compound	space group	system	functional	remark	result
zinc blende silicon carbide	-	Al_C center, charge +3, 2 unpaired electrons, Al relaxed off the site, like an interstitial beside a vacancy, no free-carrier scattering, 1e20 defects/cm³	HSE06 (partly with r2SCAN force constants) + T-matrix and Boltzmann transport	the same calculation in r2SCAN missed its lab check on dopants that give free carriers; the defect's scattering is probably a little low; leaves out scattering by the defect's spin or reorientation; may not be converged in the phonon mesh; from a small supercell, whose images affect the defect strongly	suppression of the phonon thermal conductivity at room temperature 67 %; defect-induced thermal resistivity at room temperature 3.8 m K/kW
cubic diamond (carbon)	-	Ir_C center, charge +1, no free-carrier scattering, 1e20 defects/cm³	r2SCAN + T-matrix and Boltzmann transport	this method missed its lab check on dopants that give free carriers	suppression of the phonon thermal conductivity at room temperature 80 %; defect-induced thermal resistivity at room temperature 1.7 m K/kW
beta-gallium oxide	-	Se_O center, threefold (two octahedral Ga neighbors) O site, neutral, 1e20 defects/cm³, averaged over directions	PBEsol (partly with r2SCAN force constants) + T-matrix and Boltzmann transport	the same calculation in r2SCAN missed its lab check; probably a little high, from the phonon mesh	suppression of the phonon thermal conductivity at room temperature 13 %; defect-induced thermal resistivity at room temperature 8.6 m K/kW
zinc blende indium arsenide	F-43m, no. 216	Te_As center, charge +1, no free-carrier scattering, 1e20 defects/cm³	r2SCAN + T-matrix and Boltzmann transport	this method missed its lab check on dopants that give free carriers; the defect's scattering is probably a little low; the host's gap nearly or wholly closes in this functional	suppression of the phonon thermal conductivity at room temperature 28 %; defect-induced thermal resistivity at room temperature 16 m K/kW
zinc-blende InP	F-43m	As on In's site, neutral, 1e20 defects/cm³	HSE06 (partly with r2SCAN force constants) + T-matrix and Boltzmann transport	the same calculation in r2SCAN missed its lab check; from a small supercell, whose images affect the defect strongly	suppression of the phonon thermal conductivity at room temperature 76 %; defect-induced thermal resistivity at room temperature 44 m K/kW
zinc blende gallium phosphide	F-43m, no. 216	N_P center, neutral, 1e20 defects/cm³	r2SCAN + T-matrix and Boltzmann transport	this method missed its lab check	suppression of the phonon thermal conductivity at room temperature 23 %; defect-induced thermal resistivity at room temperature 2.9 m K/kW
diamond cubic silicon	Fd-3m, no. 227	Mn_Si center, neutral, 3 unpaired electrons, 1e20 defects/cm³	PBEsol (partly with r2SCAN force constants) + T-matrix and Boltzmann transport	the same calculation in r2SCAN missed its lab check; leaves out scattering by the defect's spin or reorientation; rough, as its electronic state depends on the k-points; rough, as an atom is too loosely held to be harmonic	suppression of the phonon thermal conductivity at room temperature 79 %; defect-induced thermal resistivity at room temperature 29 m K/kW
cubic boron phosphide	-	Co_B center, charge +1, 1 unpaired electron, no free-carrier scattering, 1e20 defects/cm³	r2SCAN + T-matrix and Boltzmann transport	this method missed its lab check on dopants that give free carriers; leaves out scattering by the defect's spin or reorientation; rough, as its spin state depends on the k-points	suppression of the phonon thermal conductivity at room temperature 79 %; defect-induced thermal resistivity at room temperature 7.9 m K/kW
zinc blende Ge0.5Si0.5	-	vacancy on Si's site, ordered model, charge +2, no free-carrier scattering, 1e20 defects/cm³	r2SCAN + T-matrix and Boltzmann transport	this method missed its lab check on dopants that give free carriers; the change in the bonds probably reaches beyond the atoms calculated; the real, disordered material conducts heat much less well; a lower structure may have been missed; this charge state may not be the stable one; rough, as an atom is too loosely held to be harmonic; sensitive to a small gap between the defect's levels	suppression of the phonon thermal conductivity at room temperature 82 %; defect-induced thermal resistivity at room temperature 35 m K/kW
zinc blende aluminum phosphide	-	Ta_Al center, neutral, 2 unpaired electrons, 1e20 defects/cm³	r2SCAN + T-matrix and Boltzmann transport	this method missed its lab check; leaves out scattering by the defect's spin or reorientation	suppression of the phonon thermal conductivity at room temperature 63 %; defect-induced thermal resistivity at room temperature 16 m K/kW
β-silicon nitride	P6_3/m, no. 176	H_N center, 2c (on the threefold axis) N site, neutral, H relaxed off the site, 1e20 defects/cm³, averaged over directions	HSE06 (partly with r2SCAN force constants) + T-matrix and Boltzmann transport	the same calculation in r2SCAN missed its lab check; this method makes the pure crystal's conductivity far too high; a defect's relative effect may be much too large; rough, as an atom is too loosely held to be harmonic	suppression of the phonon thermal conductivity at room temperature 61 %
ZnInGaO4 (indium gallium zinc oxide)	R3m, no. 160	Y_Ga center, ordered model, neutral, 1e20 defects/cm³, averaged over directions	HSE06 (partly with r2SCAN force constants) + T-matrix and Boltzmann transport	the same calculation in r2SCAN missed its lab check; the real, disordered material conducts heat much less well; probably a little high, from the phonon mesh	suppression of the phonon thermal conductivity at room temperature 9.4 %; defect-induced thermal resistivity at room temperature 4.1 m K/kW
BN (boron nitride)	F-43m, no. 216	H_N center, charge +1, 1 unpaired electron, no free-carrier scattering, 1e20 defects/cm³	HSE06 (partly with r2SCAN force constants) + T-matrix and Boltzmann transport	the same calculation in r2SCAN missed its lab check on dopants that give free carriers; the defect's scattering is probably a little low; leaves out scattering by the defect's spin or reorientation; from a small supercell, whose images affect the defect strongly	suppression of the phonon thermal conductivity at room temperature 68 %; defect-induced thermal resistivity at room temperature 2.3 m K/kW
zinc blende aluminum arsenide	-	Ga_Al center, neutral, 1e20 defects/cm³	HSE06 (partly with r2SCAN force constants) + T-matrix and Boltzmann transport	the same calculation in r2SCAN missed its lab check	suppression of the phonon thermal conductivity at room temperature 40 %; defect-induced thermal resistivity at room temperature 6.7 m K/kW
cubic boron arsenide	F-43m, no. 216	N_As center, charge -1, 1 unpaired electron, N relaxed off the site, no free-carrier scattering, 1e20 defects/cm³	HSE06 (partly with r2SCAN force constants) + T-matrix and Boltzmann transport	the same calculation in r2SCAN missed its lab check on dopants that give free carriers; leaves out scattering by the defect's spin or reorientation; from a small supercell, whose images affect the defect strongly	suppression of the phonon thermal conductivity at room temperature 91 %; defect-induced thermal resistivity at room temperature 6.1 m K/kW
alpha-alumina	-	C_O center, charge -2, no free-carrier scattering, 1e20 defects/cm³, averaged over directions	PBEsol (partly with r2SCAN force constants) + T-matrix and Boltzmann transport	the same calculation in r2SCAN missed its lab check on dopants that give free carriers; the defect's scattering is probably a little low; the change in the bonds probably reaches beyond the atoms calculated	suppression of the phonon thermal conductivity at room temperature 14 %; defect-induced thermal resistivity at room temperature 4.3 m K/kW
wurtzite aluminum nitride	-	Fe_i center, charge +2, no free-carrier scattering, 1e20 defects/cm³, averaged over directions	HSE06 (partly with r2SCAN force constants) + T-matrix and Boltzmann transport	the same calculation in r2SCAN missed its lab check on dopants that give free carriers; the defect's scattering is probably a little low	suppression of the phonon thermal conductivity at room temperature 50 %; defect-induced thermal resistivity at room temperature 3.0 m K/kW
MgO (magnesium oxide)	Fm-3m, no. 225	P_Mg center, charge +3, no free-carrier scattering, 1e20 defects/cm³	HSE06 (partly with r2SCAN force constants) + T-matrix and Boltzmann transport	the same calculation in r2SCAN missed its lab check on dopants that give free carriers; the defect's scattering is probably a little low	suppression of the phonon thermal conductivity at room temperature 21 %; defect-induced thermal resistivity at room temperature 4.9 m K/kW
diamond-cubic germanium	Fd-3m, no. 227	H_i center, charge -1, no free-carrier scattering, 1e20 defects/cm³	HSE06 (partly with r2SCAN force constants) + T-matrix and Boltzmann transport	the same calculation in r2SCAN missed its lab check on dopants that give free carriers; from a small supercell, whose images affect the defect strongly	suppression of the phonon thermal conductivity at room temperature 28 %; defect-induced thermal resistivity at room temperature 5.9 m K/kW
cubic indium oxide	-	Y_In center, C2-symmetric In site, neutral, 1e20 defects/cm³	PBEsol (partly with r2SCAN force constants) + T-matrix and Boltzmann transport	the same calculation in r2SCAN missed its lab check	suppression of the phonon thermal conductivity at room temperature 1.2 %; defect-induced thermal resistivity at room temperature 0.98 m K/kW
B4 zinc oxide	-	Ta_Zn center, charge +3, no free-carrier scattering, 1e20 defects/cm³, averaged over directions	r2SCAN + T-matrix and Boltzmann transport	this method missed its lab check on dopants that give free carriers; the defect's scattering is probably a little low	suppression of the phonon thermal conductivity at room temperature 60 %; defect-induced thermal resistivity at room temperature 31 m K/kW